[HSE06 hybrid DFT] gallosilicate bromide sodalite (Ga3Na4Si3O12Br): computed minimum direct band gap = 5.69 eV
[r2SCAN meta-GGA] FeSb2 in Pnnm, (010) surface: surface energy per unit area = 0.80 J m-2